First-principles data

[PET-MAD-S 1.6 (machine-learned potential)] cubic ZnPo(110) (F-43m), t_film = 11.1 Å: surface formation energy = 0.32 J m-2
[PET-OMat-S (machine-learned potential)] tetragonal BeAg2SnSe4 (I-4): polycrystalline shear modulus in the Voigt-Reuss-Hill approximation = 17.43 GPa, VRH Young's modulus = 46.84 GPa, elastic tensor component C11 = 68.04 GPa, elastic tensor component C12 = 43.78 GPa, elastic tensor component C13 = 42.19 GPa, elastic tensor component C33 = 59.37 GPa
[PBEsol] PtIn5 (I4/mcm): cell volume per atom = 22.6 Å^3/atom
[r2SCAN] Rb2AgCrCl6 (R-3), S substituting for Cl, 1 in 18 (remark: doubtful): total magnetic moment per cell = 8 Bohr magnetons, maximum site-projected spin moment = 2.858 Bohr magnetons
[r²SCAN+rVV10] hexagonal MgPbSSe (P-6m2), Te(S) (next to 6 Mg), substituted fraction x = 1/8: substitution energy = 1.21 eV
[GFN1-xTB (tight binding)] tetragonal GeC (P4_2/mnm): electron effective mass = 0.26 m_0
[LDA] orthorhombic SrPd2Al(010) (Pmmn), t_film = 13.8 Å: work function φ = 3.95 eV
[HSE06] orthorhombic Cu8GaGe2 (Immm): DOS within ~0.4 eV of EF = 0.222 states/eV per atom
[r2SCAN] TiIrZn2 (P21/m): cell volume per atom = 14.4 Å^3/atom
[PBEsol] tetragonal MgGeN2 (I-42d): electron effective mass = 0.23 m_0
[PBEsol] monoclinic Ba2ZnO3 (C2/c): E_f = -2.30 eV/atom
[r2SCAN] tetragonal LaAgOSe (P4/nmm), V(La)^0, pure-element reservoirs, 32-atom supercell: formation energy = 10.67 eV